crystal, space group, system, functional, remark, result
amorphous indium-gallium oxide (2:1 In:Ga), -, "In atom (bonded to 5 O; 2.91 Å from the defect) at interstitial H (charge -1; as H on metal; nearest metals Ga at 1.7 Å, In at 1.9 Å, In at 2.9 Å, In at 3.2 Å and Ga at 3.6 Å)", HSE06 on r²SCAN geometries, "such values missed their lab check, which had only other elements; a learned potential made the glass; usually not the lowest form at this charge", C_Q(¹¹⁵In) 162 MHz
"(0001)-oriented α-quartz SiO2 with 2 Cl in place of each of 3.5 O atoms per nm² of its originally bare, siloxane-bridged surface", -, "removal of one surface atom as SiCl4(g), 1.44 nm² supercell", r²SCAN+rVV10, "not checked against measurements; a rebuilt layer, which a real surface needn't reach; an upper bound", "energy required for removal at the least strongly held site found, any ligands being taken from the surface 6.56 eV"
surface reaction H2O(ads) + O(ads) → 2 OH(ads) on Hf/N-terminated HfN(100), -, -, harmonic transition-state theory on optB88-vdW//rev-vdW-DF2, the same calculation in rev-vdW-DF2 missed its lab check on barriers, "log10 of the forward rate constant in s⁻¹ at 200 °C, per site at unit coverages 9.5; log10 of the forward rate constant in s⁻¹ at 300 °C, per site at unit coverages 10.0; log10 of the forward rate constant in s⁻¹ at 400 °C, per site at unit coverages 10.3; 300 °C reverse rate constant per site at unit coverages, log10(k/s⁻¹) -4.6"
H interstitial near the interface of a-SiO2 and the (-201) face of β-phase Ga2O3, -, "within amorphous SiO2, 1.5 Å off interface 2, attached to 1 O in charge state q = +1, to 1 Ga in charge state q = -1", TASK, one site in one model; the same calculation in HSE06 missed its lab check, ε(+1/-1) − E_VBM(β-Ga2O3) 2.90 eV
"RuCp2 adsorbed on GaN(10-10), with one OH on each top Ga and one H on each top N", -, "intact molecule, surface coverage 1.01 nm^-2", RPBE-D3//r²SCAN+rVV10, not checked against measurements, ΔE_ads (negative means binding) -0.56 eV
β-Si3N4(0001) with 6.0 OH/nm² and 6.0 NH/nm², -, "loss peak (mostly the bend of NH bonded to two Si) in the infrared difference spectrum (after less before, reacting groups only, field normal to the surface, 20 cm-1 line width) of the step O-H* + SiMe3(NMe2) → O-SiMe3* + HNMe2, 1.5 nm² surface cell", r²SCAN+rVV10, such values missed their lab check in r2SCAN+rVV10; the product may have lower forms, harmonic frequency 1199 cm^-1
PtAl2, Fm-3m, "interstitial Cl, Cl takes a site of Pt and pushes that atom out, under 1 bar of Cl2, if no compound forms", RPBE on rescaled r²SCAN geometries, "not checked against measurements; the lowest interstitial has a host atom off its site, which may take a high barrier to reach; in the undisturbed crystal it would dissolve less, bind to vacancies much more strongly and perhaps move faster", common logarithm of the equilibrium Cl-to-host atom ratio in solid solution at 100 °C -15.1; common logarithm of the equilibrium Cl-to-host atom ratio in solid solution at 400 °C -9.9; common logarithm of the equilibrium Cl-to-host atom ratio in solid solution at 800 °C -7.4
cuprite Cu2O, -, "Cl–vacancy complex (ClO–VCu), lowest-energy structure taken separately for each charge", DD-r²SCAN, not checked against measurements, "relaxation volume in charge state 0 1.5 Å3; dE_f/dε for biaxial strain in the (001) plane, tension positive, q = 0 -3 meV/%; minimum ∂E_form/∂ε over orientations, uniaxial tension along [110] with lateral relaxation, charge state 0 -5 meV/%; strain derivative of the defect formation energy for uniaxial stress along [110] (tensile strain positive), charge state 0, maximum over defect orientations 3 meV/%"
the sublimation Al2(C7H17N2O)2(Me)4(s) → Al2(C7H17N2O)2(Me)4(g) (C7H17N2O has SMILES CN(C)CC([O-])CN(C)C), -, "molecular crystal, space group P-1, 1 formula unit per primitive cell, hypothetical packing copied from the In analogue, an ordered model of a disordered crystal", rev-vdW-DF2, this method missed its lab check on differences between like compounds, vibrational zero-point energy of the vapour relative to the solid -2.0 kJ/mol
regular Si-Si bond with added H and NH2 near the interface of nitrided SiO2 on Si(001), -, "Si side of interface 1, d = 1.2 Å", DFT-r2SCAN, one site in one model; this method missed its lab check, "nitrogen-hydrogen bond length, charge state 0 1.013 Å; harmonic N–H stretching wavenumber in charge state 0 3528 cm^-1; anharmonically corrected N-H stretching frequency, q = 0 3382 cm^-1; N-D stretch frequency in the harmonic approximation, charge state 0 2578 cm^-1; anharmonic N-D stretching frequency, charge state 0 2499 cm^-1"
monoclinic HfO2, P21/c, "Nb–Si complex (NbHf–SiHf), spin magnetic moments of 0 and 1 μB in charge states +1 and 0, respectively", DFT-HSE06, such values missed their lab check, "spectral width of the emission at T = 0 K (e⁻ capture, initial q = +1) 0.55 eV"
A-La2O3, -, "Cu dopant on a La site (CuLa), spin magnetic moments of 1 and 0 μB in charge states +1 and 0, respectively", DFT-HSE06, it has rearranged away from the named sites; the same atoms are lower as another defect; such values missed their lab check, "effective mode energy in charge state +1, one-dimensional +1/0 configuration coordinate 21 meV; structural relaxation energy of the q = 0 state from the atomic positions of the q = +1 state 1.16 eV; Huang–Rhys S of the final charge state 0 after a vertical transition at the geometry of charge state +1 41; effective mode energy in charge state 0, one-dimensional +1/0 configuration coordinate 24 meV; spectral width of the emission at T = 0 K (e⁻ capture, initial q = +1) 0.47 eV"
B2Ti, P6/mmm, "V_Ti–F complex, F uptake from HF with H2 evolution, at a site bordered by 1 B, counting the cost of creating the vacancy by moving one Ti to its elemental phase", PBEsol on rescaled r²SCAN geometries, not checked against measurements, energy of solution ΔE_sol (ZPE not included) 9.07 eV; solution energy including r2SCAN zero-point energy 9.03 eV
H-terminated Si(100)-(2×1) (one H per dimer atom), -, "band of the scissor of BH2 bonded to B (one mode per cell) at the reacting site after the step Si-H* + B2H6 → Si-B2H5* + H2, 1.2 nm² surface cell", rev-vdW-DF2, not checked against measurements; the product may have lower forms, IR intensity per cell with the field normal to the surface 4.9 km/mol
reaction ScCp2Cl* → Sc(cyclo[CCHCHCHCH])CpCl* + H* on Al/Sc-terminated Al3Sc(111) precovered with 6.9 CH3 per nm², -, supercell area of 2.03 nm², RPBE//rev-vdW-DF2, "the barrier may be far too high, as the path may not begin at the reactant's lowest pose; the surface itself rearranges; the layer rearranges into a higher form than its reference, and a lower one may exist", "apparent activation barrier, referenced to the gas-phase reactant 2.78 eV"
the reaction CH3CHCHC* → CH3CCHC* + H* on Al/Ru-terminated RuAl(110), -, -, harmonic transition-state theory on rev-vdW-DF2, this method missed its lab check on barriers, "log10 k_fwd (s⁻¹) at 200 °C 6.7; log10 k_fwd (s⁻¹) at 300 °C 7.7; log10 k_fwd (s⁻¹) at 400 °C 8.4; 300 °C reverse rate constant per site at unit coverages, log10(k/s⁻¹) 7.3"
hydroxyl-covered β-Ga2O3(010) surface bearing 5.8 terminal and 5.8 bridging OH groups nm⁻², -, "reaction OH* + HCOOH → O2CH* + H2O (surface group's replacement), 1.37 nm² supercell", r²SCAN+rVV10, not checked against measurements; no saddle was found; the barrier from the intact adsorbed state is unknown, activation energy from the start of the reaction path 0.00 eV; overall energy barrier including desorption (largest rise from any state to a later one) 0.77 eV
N at the Cu(111)/Ta-terminated rock-salt TaN(111) coincidence interface, -, "Γ = 1/0.72 atoms/nm², 13:9 interface supercell, twisted by 13.9°, TaN lattice strained -2.3% and -2.3%", RPBE, "not checked against measurements; an idealized interface, with no sites tried inside the TaN; the partner has distorted", "lowest segregation energy, referenced to an interstitial site in bulk Cu (negative values favour segregation) -2.67 eV"
2H-S2W, P63/mmc, "N–Ta complex (NS–TaW), 2H polytype, at the measured lattice, charge -1, Cs symmetry, local vibrational mode: the 3rd highest of 4", DFT-r2SCAN, -, fraction of the mode's kinetic energy localized on the defect's N atom 0.96; angle of the mode eigenvector to the crystallographic c axis at the defect's nitrogen atom 89 degrees
an O vacancy with added F near the interface of GeO2 on Ge(001), -, 0.4 Å into the amorphous GeO2 from interface 1, DFT-HSE06, one site in one model; not checked against measurements, "binding energy with respect to atomic F (positive = exothermic binding), q = +1 → +1 5.00 eV; binding energy with respect to atomic F (positive = exothermic binding), q = 0 → 0 4.00 eV; binding energy with respect to atomic F (positive = exothermic binding), q = -1 → -1 4.51 eV; E_bind (isolated F atom reference, E_F = E_VBM(Ge), > 0 if bound) 4.58 eV; binding energy relative to an isolated F atom with the Fermi level at Ge midgap (positive = bound) 4.25 eV; fluorine binding energy referenced to the free atom for a Fermi level at the germanium conduction band edge (positive when bound) 4.16 eV"
CH3CHNCH3 adsorbed on Ni/Si-terminated NiSi(010) (axes b < a < c), -, -, detailed balance with unit sticking on rev-vdW-DF2, this method missed its lab check on binding energies, log10(k_des/s⁻¹) at 200 °C -4.3; log10(k_des/s⁻¹) at 300 °C -0.3; log10(k_des/s⁻¹) at 400 °C 2.4
bare TiN(100), -, "ordered monolayer of the phosphonic acid C7H9O3P (R-PO(OH)2 → RPO3H* + ½ H2, R = benzyl), 3.2 molecules per nm², 2 per cell", rev-vdW-DF2, this kind of calculation missed its lab check, "height of the monolayer's topmost atom above that of the uncoated surface, excluding hydrogen atoms 7.2 Å"
product complex of the gas-phase protolysis Mo((CH3)3CN)2(N(CH3)2)2 + HCOOH → Mo((CH3)3CN)2(N(CH3)2)(HCOO) + HN(CH3)2, -, singlet state, ωB97X-D3(BJ), -, d(H–N) for the bond formed by the reaction 1.03 Å; H-N Mayer bond order (bond formed by the reaction) 0.90
Ru(0001)-(1×1)-H with H in all fcc hollows, -, "reacted Ta(NtBu)(NEt2)3 (turned into C16H40N4Ta (with H from the slab, with no bond to the surface)), surface coverage 0.63 nm⁻²", r²SCAN on r²SCAN+rVV10 geometries, other products may be lower, surface work function in the presence of the adsorbate 3.18 eV
copper at the Σ5 (310)[001] symmetric tilt grain boundary in bcc tantalum, -, 1 solute atom per 1.04 nm², DFT-r2SCAN, this method missed its lab check, "segregation energy at the most stable site, relative to a substitutional site in bulk Ta (negative = favorable segregation) -0.81 eV"
"Mg-doped layered hexagonal BeO (4.17% of cation sites, layers held flat)", -, "no applied stress, one SQS realization with cell contents Be46Mg2O48", r²SCAN+rVV10, -, mean net Bader charge of Be 1.76 e; mean net Bader charge of Mg 1.74 e; mean net Bader charge of O -1.76 e
amorphous gallium-zinc oxide (1:2 Ga:Zn), -, "Zn atom (bonded to 4 O; 3.75 Å from the defect) at an O vacancy (charge 0; the missing O was bonded to 1 Ga and 3 Zn; nearest metals Zn at 1.4 Å, Zn at 1.8 Å, Zn at 1.8 Å, Ga at 3.2 Å and Zn at 3.2 Å)", HSE06 on r²SCAN geometries, such values missed their lab check; a learned potential made the glass; includes a lasting rearrangement of the glass, C_Q(⁶⁷Zn) 34.3 MHz
nickel cluster (n = 2) on a monolayer MoTe2 support, -, "lowest-lying isomer found, unreacted with the support", DFT-PBEsol, the same calculation in r2SCAN+rVV10 missed its lab check; an atom lies within the surface; rests on an intact structure that is metastable against reacting with the surface, "E_b/n relative to isolated adatoms (positive = attractive) -0.34 eV; single-atom removal energy, referenced to an isolated adatom on the surface -0.68 eV; formation energy per atom relative to the bulk metal 1.22 eV; cohesive energy per atom of the adsorbed cluster, including its bonding to the surface, vs. free atoms (positive = bound) 4.24 eV"
reduced-density amorphous InGaZnO4 (ρ = 4.75 g cm⁻³), -, "O atom (neighbours Zn at 1.84 Å (which has 3 O), Ga at 1.86 Å (4 O), Zn at 2.00 Å (4 O)), quenched structure 8, no defects, broadening of 1 eV, energy axis shifted so the ZnO peak matches experiment", r²SCAN with half a core hole, not checked against measurements; a learned potential made the glass, X-ray absorption cross-section σ at O K-edge peak 1 of 3 0.99 Mb; σ_abs at O K-edge peak 2 of 3 1.10 Mb; O K-edge XANES intensity at the top of peak 3 of 3 (as a cross section) 0.45 Mb
dissociation of adsorbed cyclo[CCHCHCHCHCH] into adsorbed cyclo[CCCHCHCHCH] and adsorbed H on the Si/Ti-terminated C54-TiSi2(131) slab (axis convention a < b < c), -, -, harmonic transition-state theory on optB88-vdW//rev-vdW-DF2, the same calculation in rev-vdW-DF2 missed its lab check on barriers, "log10 k_fwd (s⁻¹) at 200 °C 4.6; log10 k_fwd (s⁻¹) at 300 °C 6.1; log10 k_fwd (s⁻¹) at 400 °C 7.1; 300 °C reverse rate constant per site at unit coverages, log10(k/s⁻¹) 6.8"
reaction Pt(CH3)3(Cp)* → Pt(CH3)3* + (Cp)* on Si-terminated PtSi(011) (axes b < a < c) precovered with 15.8 Si per nm², -, supercell area of 1.58 nm², rev-vdW-DF2, this method missed its lab check on clean surfaces' barriers; the search may have missed a lower arrangement of the layer; the clean surface's value is doubtful; DFT didn't follow the whole path; it binds differently on the clean surface, "change in transition-state energy from the clean surface, with both energies relative to the gas -0.16 eV"
MgO, -, "Na–vacancy complex (NaMg–VMg), charge +1, spin 2, about C2v symmetry, nucleus: O with 5 Mg at 2.12 to 2.23 Å, 2.91 Å from the atom with the most spin, mean of 2 alike", DFT-HSE06, -, PAW-sphere p spin population of the atom 0.610 electrons